Computed values

formula  space group  theory  volume [Å³/atom]
orthorhombic potassium chromium oxide K2CrO3  Cmcm  r²SCAN  18
SiTe2  C222  rev-vdW-DF2  34
monoclinic cobalt manganese fluoride Co2Mn3F10  C2/m  r²SCAN+U  12
rhombohedral lithium cobalt manganese oxide Li2Co3MnO8  R-3m  r²SCAN+U  9
tetragonal CaCr4Al8 intermetallic  I4/mmm  r²SCAN  17
monoclinic thallium lead niobium oxide Tl3PbNbO5  Cm  r²SCAN+rVV10  17
tetragonal rubidium nickel bromide Rb3Ni2Br7  I4/mmm  r²SCAN  30
orthorhombic PrBO3  Pnma  r²SCAN+rVV10  12